Simulation summary

When a metal with a share of the trapped electrons at an O vacancy holding one H (charge -1; with two electrons trapped on metals) in amorphous GaZnO_x (Ga/Zn = 2/1) is calculated with HSE06 ΔSCF on r2SCAN geometries (remark: not checked against measurements; a learned potential made the glass; without the cell's charged background, about 0.2 eV higher per unit of positive charge; some sites include a lasting rearrangement of the glass; most sites are probably less stable than at charge +1), the Ga 2p core-level shift (CLS) averaged over 11 Ga sites and referenced to the mean Ga binding energy in the defect-free film is -0.51 eV, the minimum Ga 2p core-level binding-energy shift over 11 Ga sites (relative to the Ga mean in the defect-free film) is -0.92 eV and the Ga 2p BE shift vs. the defect-free film's Ga mean (highest of 11 sites occupied by Ga) is -0.20 eV.

We ran transition-state theory on rev-vdW-DF2//r2SCAN+rVV10 (no better than guessing on published processes) on the initial uptake of (benzene)(1,3-cyclohexadiene)ruthenium after the inhibitor acetic acid (100 Pa; a layer with a one-molecule gap in each cell wherever it stays) on adsorbate-free TiN(100) paired with non-crystalline SiO2 bearing 4.1 OH per square nanometre (gas-phase precursor at a pressure of 10 Pa) (remark: this method missed its lab check on sticking probabilities; first steps on ideal surfaces, not a film's selectivity; one patch of a glass that a learned potential made; the limits are for a further step that takes 1 s or no time; the slab has a lower form; this approach missed its lab check on selectivity; uptake on SiO2 is rough; uptake on TiN(100) is rough) and found that its lower bound on log10 of the TiN(100):SiO2 uptake-rate ratio at 150 °C is 7.1 and its upper limit of log10 of the uptake rate on TiN(100) over that on SiO2 at 150 °C is 20.7.

When calcium on the aluminum site at the (10-10) inversion domain boundary (IDB*) in AlN (space group P6_3mc) (charge state -1) is calculated with PBEsol on r2SCAN geometries (remark: not checked against measurements), the ΔE_seg (site adjacent to the fault plane, nearest position, negative = segregation favored) is -0.144 eV.

We ran PBEsol ΔSCF on r2SCAN+rVV10 geometries on an Al atom (in AlClHO; bonded to O and Cl, and to 3 O of the surface) of the adsorbed product of the step O-AlCl2* + H2O → O-AlCl(OH)* + HCl (earlier: AlCl3 monomer binds at O-H and loses Cl as HCl) on hydroxylated α-Al2O3(0001) surface with 15.3 bridging OH groups per nm² (θ = 0.73 nm⁻²) (remark: its lab check passed, but had no case like this; the product may have lower forms) and found that its Al 2p3/2 binding energy shift relative to the substrate peak is 0.72 eV.

When a two-atom system of uncharged Re and Hg in free space (lowest-energy state found, with respect to the isolated atoms) is calculated with scalar-relativistic r2SCAN (remark: not checked against measurements), the V(r = 1 Å) is 333.8 eV and the V(r = 1.1 Å) is 210.5 eV.

We ran RPBE//rev-vdW-DF2 on cyclo[C(CC)CCHCHCHCH](ads) on Ru(10-15) (remark: the same calculation in rev-vdW-DF2 missed its lab check) and found that its formation energy relative to CH4(g) and H2(g) is 10.12 eV.

We ran B2GP-PLYP-D3(BJ)//ωB97X-D3(BJ) on gaseous Mo(NtBu) (name: (tert-butylimido)molybdenum) (remark: the singlet is spin-contaminated, so the true gap is probably about twice this; a ground state's spin is unsure; spin-contaminated) and found that its electronic energy of the singlet state with respect to the triplet state is 0.09 eV.

We ran r2SCAN-D4//ωB97X-D3(BJ) on the gas-phase dissociation SiMe(OH)3 → Si(OH)3 + CH3 (remark: not checked against measurements) and found that its BDE(0 K) is 3.80 eV.

We ran transition-state theory on rev-vdW-DF2//r2SCAN+rVV10 on the reaction N-H* + Si2H6 → N-SiH3* + SiH4 on a-Si2N2O (NH2: 1.7 nm⁻², OH: 3.4 nm⁻², NH: 3.4 nm⁻²) (surface cell area 1.18 nm², p = 10 Pa) (remark: this method missed its lab check on sticking probabilities; its edge-sharing tetrahedra may be unusually reactive; one patch of a glass that a learned potential made; the slab has a lower form; with estimated vibrations) and found that its log10 of the rate constant from the adsorbed state in s⁻¹ at 250 °C is -3.3.

When the next CO adsorbed on the (111) face of iridium with an existing adlayer of 5.8 CO/nm² (periodic surface cell of 1.03 square nanometres) is calculated with rev-vdW-DF2, the minimum bond length from adsorbed-species carbon to surface iridium is 1.85 Å and the r(C–O) within the adsorbate is 1.16 Å.

We ran r2SCAN+rVV10 on a Cl atom (bonded to 3 F, and to N of the surface) of intact adsorbed ClF3 on β-Si3N4(0001) with 6.0 NH2 and 6.0 NH per nm² (coverage 0.67 per nm²) (remark: at best metastable, as a reacted form is lower) and found that its smallest bond length d(Cl–F) is 1.79 Å, its longest Cl-F bond distance is 1.84 Å, its adsorbate–surface Cl–N bond length is 2.04 Å and its vertical offset Δz from the highest non-H atom of the pre-adsorption surface is 1.7 Å.

When the reaction Ni(CH2CHCH2)2* → Ni(CH2CHCH2)* + CH2CHCH2* on Al/Ni-terminated NiAl(110) is calculated with rev-vdW-DF2 (remark: this method puts whole depositions too far uphill), the reaction energy with each species adsorbed separately is -0.45 eV.